Calculated properties

When the reaction O-H* + O-InMe2* → (O)2InMe* + CH4 (later ligand exchange; following O-H* + InMe3 → O-InMe2* + CH4; the grafted In is bonded to one O of the surface) on amorphous SiO₂ surface with an OH density of 4.1 nm⁻² (1.45 nm² cell) is calculated with r²SCAN+rVV10 (remark: one patch of a glass that a learned potential made), the new In-O bond length in the product is 2.04 angstrom.